Simulation summary

oxygen (space group P4$_{2}$/mnm, #136), at 4.5 GPa; LDA; net magnetic moment μ: 1.00 μB/atom
AuMnO$_{2}$ (gold manganese oxide) (space group R$\bar{3}$m, #166); HSE; net magnetic moment μ: 1.00 μB/atom
Fe-Co-Ni compound FeCo$_{2}$Ni$_{2}$ (space group R3m, #160), -1.5% biaxial strain in the (0001) plane; HSEsol (remark: doubtful: the run may have ended in a false, metastable or unconverged electronic or spin state); net magnetic moment μ: 1.66 μB/atom
OsHBr$_{2}$Cl$_{4}$ (space group C2/m, #12), -2% biaxial strain in the (100) plane; rev-vdW-DF2; net magnetic moment μ: 0.38 μB/atom
MnPd2Al (space group I4/mmm), on the lattice of MnPd2Ga; GGA-PBEsol; net magnetic moment μ: 1.01 μB/atom
CsMnBr3 (space group P63/mmc); r²SCAN (remark: not the ground state); net magnetic moment μ: 1.00 μB/atom
U-Pd-Sn compound U$_{2}$Pd$_{2}$Sn (space group P4/mbm, #127); HSE; net magnetic moment μ: 0.93 μB/atom
Co-Zn-Ga compound Co$_{9}$ZnGa$_{2}$ (space group P4/mmm, #123), at 12 GPa; r²SCAN; net magnetic moment μ: 1.13 μB/atom
Mo-Ru-Co compound MoRuCo$_{4}$ (space group F$\bar{4}$3m, #216); r²SCAN; net magnetic moment μ: 1.27 μB/atom
WV$_{2}$S$_{2}$Se$_{4}$ (space group P3m1, #156), spins alternating (11-20) planes; r²SCAN+D3(BJ); net magnetic moment μ: 0.00 μB/atom
Co-Ni compound Co$_{5}$Ni (space group Cmmm, #65); v2-sregTM; net magnetic moment μ: 1.55 μB/atom
CaCr$_{2}$S$_{4}$ (calcium chromium sulfide) (space group P2/m, #10), spins parallel; LDA+U; net magnetic moment μ: 0.86 μB/atom